## Al2 As1 Sb1 (space group P-4m2), Sm atom occupying an Al lattice site, under the most favorable growth conditions for the defect
r2SCAN+rVV10 with HSE06 band edges results
formation energy with Fermi level in mid gap: 2.26 eV

## O6 Sb2 W1 (space group P-1), Ho atom occupying a Sb lattice site, most favourable growth environment for this defect, position 2i, (x, y, z) = (0.42, 0.37, 0.33)
r2SCAN with HSE06 band edges results
remark: further charges may be stable
formation energy with Fermi level in mid gap: 1.14 eV

## diamminemagnesium chloride (space group C2/m), Pr atom occupying a Mg lattice site, in equilibrium with the competing phases the host would decompose into
r2SCAN+rVV10 with HSE06 band edges results
remark: The perfect crystal gains by a distortion that a defect or a carrier set off in another calculation, so it is probably unstable at 0 K, and these numbers are for the undistorted form
formation energy with Fermi level in mid gap: 0.93 eV

## Ga4 La1 Na1 S8 (space group Fddd), Na vacancy, under the most favorable growth conditions for the defect
r2SCAN with HSE06 band edges results
remark: further charges may be stable
formation energy with Fermi level in mid gap: 0.22 eV

## Ag2 Be1 S4 Si1 (space group I-4), Sr atom occupying an Ag lattice site, 2c site at fractional coordinates (0, 0.5, 0.25), growth optimized for forming this defect
r2SCAN with HSE06 band edges results
formation energy with Fermi level in mid gap: 1.80 eV

## 2H-tungsten disulphide, interstitial N atom, under the most favorable growth conditions for the defect
r2SCAN+rVV10 with HSE06 band edges results
formation energy with Fermi level in mid gap: 3.42 eV

## Ag1 Al1 P2 S6 (space group Fdd2), P vacancy, under the most favorable growth conditions for the defect
r2SCAN with HSE06 band edges results
formation energy with Fermi level in mid gap: 2.36 eV

## niobium trisulphide-I, N atom occupying a S lattice site, most favourable growth environment for this defect, position 2i, (x, y, z) = (0.04, 0.13, 0.84)
r2SCAN+rVV10 with HSE06 band edges results
formation energy with Fermi level in mid gap: 1.93 eV